ZnCdHgSe2Te (space group Cm) / r²SCAN+rVV10 / E_form -0.50 eV atom⁻¹
BaSrFe2S6 (space group Fm-3m) / DFT-r2SCAN (remark: doubtful) / E_form -1.06 eV atom⁻¹
Sc4Ti4Si3Ge (space group I4mm) / DFT-r2SCAN / E_form -0.76 eV atom⁻¹
K2SrCdBiSb (space group I212121) / SevenNet-l3i5 (machine-learned potential) / E_form -0.59 eV atom⁻¹
Rh3Co (space group Pm-3m) / DFT-r2SCAN / E_form 0.01 eV atom⁻¹
Ti3N (space group P6322) / DFT-PBEsol / E_form -1.08 eV atom⁻¹
CaCoSn (space group P4/nmm) / SevenNet-l3i5 (machine-learned potential) / E_form -0.32 eV atom⁻¹
ZnHgSSe (space group Cc) / DFT-HSE06 / E_form -0.59 eV atom⁻¹
In2Al2PSb3 (space group R3m) / DFT-r2SCAN / E_form -0.25 eV atom⁻¹
ZrAgIn2 (space group P4/mmm) / DFT-r2SCAN / E_form -0.32 eV atom⁻¹
Hf2V3Ag (space group R-3m) / DFT-HSE06 (remark: doubtful: it includes the strain energy of another functional's geometry) / E_form 0.12 eV atom⁻¹
Mg3YZn4 (space group P4/mmm) / PET-OMAD-S (machine-learned potential) / E_form -0.20 eV atom⁻¹
Mg2SiGeSb4 (space group I-4) / r²SCAN+rVV10 / E_form -0.10 eV atom⁻¹
NbO2 (space group Pa-3) / DFT-PBEsol / E_form -2.41 eV atom⁻¹ [measured: NbO2 (I41/a): formation enthalpy = -795.7 kJ/mol (298 K)]
AcScTeO6 (space group P312) / DFT-r2SCAN / E_form -2.74 eV atom⁻¹
SrCuAsF (space group P4/nmm) / MS-PBEl / E_form -1.75 eV atom⁻¹